Ba2PdSn (Amm2) by r2SCAN meta-GGA → crystal density 5.73 g cm⁻³, decomposition energy (negative if stable) 90 meV atom⁻¹, cohesive energy of the solid 3.53 eV per atom, density of states at the Fermi level 0.43 per eV per atom
LiAl(TeO3)2 (P3m1) by r2SCAN meta-GGA → volume 13 Å^3/atom
ZnO (Pm-3n) by r2SCAN meta-GGA → heat of formation -1.5 eV per atom; vs expt.: ZnO (wurtzite, P63mc): formation enthalpy -83.2 kcal/mol
LiReN2 (P6_3/mmc), temperature: 300 by r2SCAN meta-GGA → Γ_4ph/Γ_total of heat-carrying phonons at room temperature (r2SCAN, BTE) 8 %, phonon mean-free-path at a normalised accumulated thermal conductivity of 0.5 at room temperature (Peierls–Boltzmann equation, r²SCAN) 87.4 nm
NaCa2BiH2 (Cmcm) by r2SCAN meta-GGA → theoretical Eg^dir 1.87 eV
MgIn2Se4 (P2_1/m) by a fit to the RPA's screening (on r²SCAN's bands) → inverse screening length μ 1.17 Å⁻¹
YZnGa (P-6m2) by phonons alone in PBEsol, at 300 K → electron mean free path λ (300 K) 23.8 nm
K2LiCaAu (P4/nmm) by r2SCAN meta-GGA → crystal density 2.59 g cm⁻³, decomposition energy (negative if stable) 27 meV atom⁻¹, cohesive energy of the solid 2.11 eV per atom, density of states at the Fermi level 0.57 per eV per atom
LiBa2LaPb2 (P-4m2) by DFT (PBE) → volume 38 Å^3/atom
ScMo3B4 (Pmm2) by r2SCAN meta-GGA → r2SCAN logarithmically averaged phonon energy ħω_log 29.9 meV, r2SCAN-calculated λ × mean-squared phonon energy 605 meV²
KTaO2(OH)2 (P31m) by r2SCAN meta-GGA → volume 12 Å^3/atom
ZrOF2·6H2O (P2/m) by r²SCAN+rVV10 → lowest optic-mode frequency ω_opt,min 43 1/cm, frequency of the highest optical mode at the Γ point (LO–TO splitting included) 3500 1/cm
Li2CdTiO4 (I-42m) by r2SCAN meta-GGA → r2SCAN high-frequency relative permittivity 3.63
Na4AuHg (I422) by DFT (PBEsol) → heat of formation -0.2 eV per atom
Y4SiS3 (I4/mmm) by DFT (PBEsol) → twice the first moment of the Eliashberg function α²F(ω) 177 meV², Allen–Dynes logarithmic average frequency 20.4 meV
WNiOs2 (Cmcm), element: Ni by r²SCAN, with a core hole → average Ni 2p3/2 binding energy (core-hole method) 853.06 eV, site-to-site spread in Ni 2p3/2 binding energy (max − min) 0.00 eV